When an O atom (neighbours Ga at 1.83 Å (which has 4 O), Ga at 1.86 Å (3 O), Ga at 2.07 Å (5 O); 3.28 Å from the defect) at an O vacancy holding one H (charge 0; as H on metal; the missing O was bonded to 2 In and 1 Ga; nearest metals Ga at 2.0 Å, In at 2.0 Å, In at 2.1 Å, In at 3.7 Å and Ga at 3.7 Å) in amorphous indium-gallium oxide (1:1 In:Ga) is calculated with HSE06 on r2SCAN geometries (remark: not checked against measurements; a learned potential made the glass; it may ionize in a larger cell; this form is never the stable one in HSE06), the ¹⁷O Fermi contact term is -104 MHz, the principal ¹⁷O hyperfine coupling constant of smallest magnitude is -92.0 MHz, the ¹⁷O hyperfine principal value (intermediate in magnitude) is -93.0 MHz and the ¹⁷O hyperfine tensor eigenvalue of greatest magnitude is -127 MHz.
We ran DFT (r2SCAN) on an O atom (bonded to 1 In, 1 Ga and 1 Zn; 3.80 Å from the defect) at an O vacancy (charge +2; the missing O was bonded to 1 In and 2 Ga; nearest metals Ga at 2.0 Å, In at 2.4 Å, Ga at 3.0 Å, Ga at 3.1 Å and Ga at 3.2 Å) in amorphous multicomponent oxide with In, Ga and Zn cations in a mole ratio of 1:2:1 (remark: such values missed their lab check; a learned potential made the glass) and found that its ¹⁷O quadrupole coupling C_Q (eQV_zz/h) is -4.66 MHz and its EFG tensor asymmetry is 0.77.
We ran r2SCAN+rVV10 on beryllium- and silicon-codoped wurtzite GaN, with 8.33% and 8.33% of cation sites occupied, respectively (zero stress, single Ga₄₀Be₄Si₄N₄₈ SQS, homogeneous polarization switching via the nonpolar h-BN-like phase) (remark: not checked against measurements) and found that its polarization reversal barrier is 459.2 meV per formula unit, its energy of the switched state relative to the initial state, with the dopant sites unchanged is -2.0 meV per formula unit and its half the switched polarization along c is 137.8 μC cm⁻².
We ran HISS on interstitial H near the Al₂O₃/Al₀.₂₅Ga₀.₇₅N(0001) interface (4.6 Å into amorphous Al₂O₃ from interface 2, N face (0001̄) of Al₀.₂₅Ga₀.₇₅N against Al₂O₃, bonded to 1 O at charge +1 and to 2 Al at charge -1) (remark: one site in one model; one charge is only metastable; its depth differs with its charge; the same calculation in HSE06 missed its lab check) and found that its thermodynamic charge transition level ε(+1/0) referenced to the Al₀.₂₅Ga₀.₇₅N valence band maximum is 5.45 eV.
We ran r2SCAN molecular dynamics on one impact of a neutral 5 eV H atom on restructured amorphous Si₃N₄ with fluorine and NH (incident along the surface normal, on a trajectory passing 1.77 Å from the H atom 0.7 Å above the top and 1.30 Å from the N atom at the top, substrate at 0 K, depth measured down from the topmost host atom, negative above it) (remark: one trajectory, not a mean; a learned potential made the glass) and found that its slab kinetic energy at 77.5 fs is 0.34 eV.
When an Os-on-N substitution (Os_N) in tetragonal Ti₂CN (space group I4₁/amd) (alloy with ordered site occupancies) is calculated with DFT (r2SCAN), the q_Bader(Os) is -1.04 e, the Os magnetic moment is 0 Bohr magnetons, the trace of the relaxation volume tensor is 17.6 Å³, the shortest Os-Ti interatomic distance is 2.20 Å, the shortest Os-C interatomic distance is 2.32 Å and the shortest Os-N interatomic distance is 2.55 Å.
We ran ωB97M-V/SMD//B3LYP-D4 on the third transition state in the aqueous cleavage of the Hf-O bond of Hf(OH)3-OHf(OH)3 (a cluster model of HfO2) by oxalic acid (3 further explicit waters, etchant at 1 mol/L, a path on which the metal first binds the new group; at this point: Hf-O breaks) and found that its Wiberg bond order between the central Hf and the leaving O is 0.10, its charge of the central Hf in Knizia's intrinsic atomic orbital scheme is 1.74 e and its IAO atomic charge on the departing O atom is -0.81 e.
We ran ωB97X-D3(BJ) on the homogeneous gas-phase protolytic reaction between GeH(OH)₃ and H₂O producing Ge(OH)₄ and H₂ and found that its singlet TS entropy relative to isolated reactants (T = 298 K, p = 1 bar) is -168.3 J/(mol K) and its ΔE_ZPE (singlet TS minus separated reactants) is 0.0 kJ mol⁻¹.
When the B20 CoSi(001) / 4 atomic planes of bcc Ta(110) / B20 CoSi(001) junction (stacking sequence from the bottom, 5:12:5 surface-cell match, coherency strain at most 3.2%, relative azimuthal rotation of close-packed rows between neighbours 8° then 8°) is calculated with DFT (PBEsol) (remark: the same calculation in r2SCAN missed its lab check; an idealized interface), the work of adhesion (between the lower CoSi and the Ta) is 4.17 J/m².
We ran DFT (LDA) on tetragonal P42/nmc HfO₂ with La substituting 3.12% of the cation sites and H substituting 1.56% of the anion sites (σ = 0, single SQS configuration, Hf₃₁LaO₆₃H) (remark: not checked against measurements) and found that its shortest pseudocubic lattice parameter is 5.022 Å, its second-longest pseudocubic lattice parameter is 5.022 Å and its longest pseudocubic lattice constant is 5.115 Å.
We ran HSE06 (relaxed in HSE06) on one F atom replacing one O atom in amorphous In-Ga oxide (In:Ga atomic ratio 1:5) (O site, d(Ga–O) = 1.84, 1.90, 1.98 Å in the defect-free cell, EF = E_CBM, chemical potentials from ½F₂ and ½O₂) (remark: a learned potential made the glass; not checked against measurements; one site in one model) and found that its defect formation energy, q = +1 is -0.32 eV.
We ran optB88-vdW//rev-vdW-DF2 on the reaction MoF₆ (gas) + 21/2 SiH₂I₂ (gas) → MoSi₂ (solid) + 3/2 SiF₄ (gas) + 7 SiHI₃ (gas) + 7 H₂ (gas) (remark: this method missed its lab check, putting depositions too far uphill) and found that its ΔE_elec of reaction is -7.65 eV, its ΔG_rxn (200 °C, each gas at 1 bar) is -9.30 eV, its ΔG_rxn (300 °C, each gas at 1 bar) is -9.60 eV and its ΔG_rxn (400 °C, each gas at 1 bar) is -9.92 eV.